{"compound": "Si grain-boundary diffusion in fcc Al along the Σ5 (210)[001] symmetric tilt boundary", "method": "PBEsol", "remark": "the same calculation in r2SCAN missed its lab check", "segregation energy from the energetically most favorable site in bulk aluminum (negative if exothermic) [eV]": -0.30}